Simulation summary

We ran r2SCAN on a (01$\bar{1}$5)-oriented Dy$_{2}$SeS surface in R3m and found that its surface formation energy is 0.89 J m⁻². We ran r²SCAN0 on Hf$_{7}$WO$_{16}$ in P1 and found that its calculated band gap is 3.85 eV. We ran HSEsol on wurtzite-stannite Ag$_{2}$HgSnSe$_{4}$ and found that its calculated band gap is 0.38 eV. We ran band alignment in G0W0 (on r²SCAN's bands) on the (110) surface of Cd4TeSe2S in I-42m and found that its G₀W₀ ionisation potential (IP) is 6.71 eV and its G0W0 electron affinity of the most stable surface is 4.94 eV. We ran r2SCAN on Ag16PdTa15O48 in R-3 and found that its shear modulus is 73 GPa and its Young's modulus E is 194 GPa. When In$_{5}$As$_{3}$S$_{3}$ in Cm is calculated with DD-r²SCANH with spin-orbit coupling, the calculated band gap is 1.61 eV. We ran r2SCAN on α-silver antimony disulfide in Cc (no spin) and found that its ρ is 5.38 g/cm^3 and its cohesive energy (E$_{coh}$) is 3.04 eV atom⁻¹. In experiments on AgSbS2 (miargyrite, Cc), the density is 5.25 g/cm³ (directly measured). When interstitial F in LaPd2Pt3 in P6/mmm is calculated with r2SCAN, the single-atom fluorine binding energy in the host is 2.98 eV, the ΔV on adding one F atom is 6.0 Å3 and the difference in total cell magnetic moment (with minus without one interstitial F atom) is 0.00 μ_B. We ran an optimally tuned hybrid (PBE-based, with a spin-orbit correction) on ZnGeTeO$_{6}$ in P4$_{2}$nm and found that its calculated lowest direct band gap minus fundamental band gap from the optimally tuned hybrid is 0.00 eV. We ran PBEsol on the (001) surface of ScMo in P4/nmm and found that its work function φ is 3.00 eV. We ran r2SCAN on PrRhCd$_{2}$ in Cmcm and found that its E$_{form}$ is -0.50 eV atom⁻¹. We ran HSE06 on Ca3WO6 in P21/c and found that its calculated minimum direct band gap is 4.90 eV.